DFT results

Calculations on CoSi2(110) [Fm-3m] deposited on NdGaO3(100) [Pnma] with r2SCAN+rVV10 (remark: this method failed a lab check: work of separation) yield an ideal work of separation of 2.06 J/m^2. Calculations on WSi2(001) [I4/mmm] deposited on SiO2(01-11) [P3_221] with r2SCAN+rVV10 yield a minimum interfacial distance of 1.66 Å. Calculations on Bi2O3(010) [P2_1/c] deposited on MgS(100) [Fm-3m] with r2SCAN+rVV10 yield an ideal work of separation of 0.447 J/m^2, a minimum interfacial distance of 2.01 Å and an interface dipole (ID) of -1.11 eV. With r2SCAN+rVV10 with HSE06 band edges, we obtain for the ScOBr/SiH vdW heterojunction (remark: this method failed a lab check: barrier for holes) a barrier height for holes going from SiH to ScOBr of 2.57 eV. Calculations on Al(111) [Fm-3m] deposited on YTaO4(001) [P2/c] with r2SCAN+rVV10 yield a minimum interfacial distance of 1.85 Å and an interface dipole (ID) of 0.232 eV. Calculations on NaScO2(0001) [R-3m] deposited on Al4SiC4(10-10) [P6_3mc] with r2SCAN+rVV10 yield an ideal work of separation of 0.887 J/m^2, a minimum interfacial distance of 1.81 Å and an interface dipole (ID) of -3.24 eV. Calculations on the junction between Al0.75Ga0.25As0.9375P0.0625 and Al0.875In0.125As (substrate: GaAs(001)) with HSE06 + spin-orbit coupling yield a barrier height for electrons going from Al0.75Ga0.25As0.9375P0.0625 to Al0.875In0.125As of -0.0895 eV, a barrier height for holes going from Al0.75Ga0.25As0.9375P0.0625 to Al0.875In0.125As of -0.0105 eV, a calculated band gap of Al0.75Ga0.25As0.9375P0.0625 of 1.97 eV and a calculated band gap of Al0.875In0.125As of 1.87 eV. With r2SCAN with HSE06 band edges, we obtain for Cr on Ge(111) an n-SBH of 0.558 eV and a p-SBH of 0.0951 eV. With r2SCAN+rVV10, we obtain for PbTe(100) [Fm-3m] deposited on NaHF2(01-12) [R-3m] an ideal work of separation of 0.225 J/m^2, a minimum interfacial distance of 2.84 Å and an interface dipole (ID) of 0.106 eV. Calculations on Mo2GaC(0001) [P6_3/mmc] deposited on Si(111) [Fd-3m], coincidence cell 3 with r2SCAN+rVV10 yield a minimum interfacial distance of 2.44 Å and an interface dipole (ID) of 0.472 eV. Calculations on ErSb on BeTe(001) with DFT-r2SCAN yield an interfacial energy σ of 0.256 J/m^2. With r2SCAN+rVV10 with HSE06 band edges, we obtain for a film of NiB(110) [Cmcm] on AlF3(11-20) [R-3c] (remark: this method failed a lab check: a barrier's change between two metals on one substrate) an n-SBH of 2.37 eV and a p-SBH of 8.38 eV.